Calculated properties

According to rev-vdW-DF2//r²SCAN+rVV10, benzotriazole adsorbed on amorphous HfO2 surface bearing 6.7 OH groups per nm² (surface cell area 1.19 nm²) (remark: not checked against measurements; one patch of a glass that a learned potential made) has a molecular adsorption energy (negative if bound) of -1.40 eV.
At the rev-vdW-DF2//r²SCAN+rVV10 level, tetrakis(dimethylamido)hafnium adsorbed on a full inhibitor layer of butyl(dimethylamino)dimethylsilane (bound by SiMe2(nBu)(NMe2) → SiC8H20N* + ½ H2; 1.3 per nm²) on bare (111) face of copper (surface cell area 1.48 nm²) (remark: not checked against measurements) shows a molecular adsorption energy (negative if bound) of -0.74 eV.
At the r²SCAN+rVV10 level, trichloro(propyl)silane adsorbed on TiN (100), bare (surface cell area 1.16 nm²) (remark: not checked against measurements) shows a molecular adsorption energy (negative if bound) of -1.91 eV.
At the optB88-vdW//r²SCAN+rVV10 level, MoCl5 adsorbed on a full inhibitor layer of (dimethylamino)trimethylsilane (bound by SiMe3(NMe2) → SiC5H14N* + ½ H2; 2.0 per nm²) on bare (0001) face of cobalt (surface cell area 1.47 nm²) (remark: not checked against measurements; the inhibitors move aside, over an unknown barrier) shows a molecular adsorption energy (negative if bound) of -4.08 eV.
According to optB88-vdW//r²SCAN+rVV10, bis(tert-butylimido)bis(dimethylamido)molybdenum adsorbed on a full inhibitor layer of butanal (bound by butanal → C4H7O* + ½ H2; 4.0 per nm²) on bare (110) face of tungsten (surface cell area 1.48 nm²) (remark: not checked against measurements) has a molecular adsorption energy (negative if bound) of -0.98 eV.
At the HSE06-D3(BJ)//r²SCAN+rVV10 level, methoxo(methyl)bis(methylcyclopentadienyl)hafnium adsorbed on amorphous Ta2O5 surface bearing 4.7 OH groups per nm² (surface cell area 1.27 nm²) (remark: not checked against measurements; one patch of a glass that a learned potential made; the adsorbed molecule has a nearly broken bond; the slab has a lower form) shows a molecular adsorption energy (negative if bound) of -2.12 eV.
At the r²SCAN+rVV10 level, diethyl sulfide adsorbed on amorphous Si3N4 surface with 4.3 NH2 nm⁻² and 4.3 NH nm⁻² (surface cell area 1.16 nm²) (remark: not checked against measurements; one patch of a glass that a learned potential made; the slab has a lower form) shows a molecular adsorption energy (negative if bound) of -0.66 eV.
At the HSE06-D3(BJ)//r²SCAN+rVV10 level, hexafluoroacetylacetone (enol) adsorbed on methylated amorphous SiO2 (a model of SiOCH), with 2.8 Si-CH3 and 1.4 OH per nm² (1.45 nm² cell) (remark: not checked against measurements; one patch of a glass that a learned potential made; the slab may have a lower form) shows a molecular adsorption energy (negative if bound) of -0.78 eV.
According to optB88-vdW//r²SCAN+rVV10, dichlorobis(cyclopentadienyl)hafnium adsorbed on a full inhibitor layer of aniline (bound by aniline → C6H6N* + ½ H2; 1.9 per nm²) on bare (0001) face of ruthenium (surface cell area 1.57 nm²) (remark: not checked against measurements) has a molecular adsorption energy (negative if bound) of -1.05 eV.
At the r²SCAN+rVV10 level, (dimethylamino)trimethylsilane adsorbed on bare a-Al2O3 (surface cell area 1.11 nm²) (remark: one patch of a glass that a learned potential made) shows a molecular adsorption energy (negative if bound) of -1.95 eV.
At the optB88-vdW//r²SCAN+rVV10 level, tricarbonyl(trimethylenemethane)ruthenium adsorbed on a full inhibitor layer of 3-hexyne (bound by hexyne + H* → C6H11*; 2.7 per nm²), less one molecule per cell, on amorphous MoO3 with an OH density of 4.1 nm⁻², as a model of native Mo oxide (surface cell area 1.46 nm²) (remark: not checked against measurements; one patch of a glass that a learned potential made) shows a molecular adsorption energy (negative if bound) of -1.05 eV.
According to r²SCAN+rVV10, H2 adsorbed on a full inhibitor layer of hexafluoroacetylacetone (enol) (bound by Hhfac → C5HO2F6* + ½ H2; 2.6 per nm²) on bare (110) face of molybdenum (surface cell area 1.54 nm²) (remark: this method missed its lab check on layers' densities and losses) has a molecular adsorption energy (negative if bound) of -0.49 eV.
According to ωB97M-V//r²SCAN+rVV10, H2O adsorbed on a full inhibitor layer of butanethiol (bound by BuSH + OH* → C4H9S* + H2O; 5.6 per nm²) on Cu2O(100) with 5.6 bridging OH per nm² (a model of copper's native oxide) (1.43 nm² cell) (remark: r2SCAN+rVV10 missed its lab check on layers' densities and losses) has a molecular adsorption energy (negative if bound) of -0.14 eV.
According to optB88-vdW//r²SCAN+rVV10, tricarbonyl(trimethylenemethane)ruthenium adsorbed on a full inhibitor layer of 3-hexyne (bound by hexyne + H* → C6H11*; 3.0 per nm²) on m-ZrO2(-111) hydroxylated with 4.5 bridging OH nm⁻² (surface cell area 1.33 nm²) (remark: not checked against measurements) has a molecular adsorption energy (negative if bound) of -0.62 eV.
At the rev-vdW-DF2//r²SCAN+rVV10 level, HfCl4 adsorbed on Si(100)-2×1 fully covered by H–Si–Si–OH dimers with the same orientation along the row (surface cell area 1.18 nm²) (remark: not checked against measurements) shows a molecular adsorption energy (negative if bound) of -1.05 eV.
At the rev-vdW-DF2//r²SCAN+rVV10 level, (2,4-dimethylpentadienyl)(ethylcyclopentadienyl)ruthenium adsorbed on AlN(0001) with every outermost Al atom capped, 75% by NH2 and 25% by NH3 (surface cell area 1.00 nm²) (remark: not checked against measurements; crowded by its periodic images; the polar slab has an unscreened field) shows a molecular adsorption energy (negative if bound) of -0.69 eV.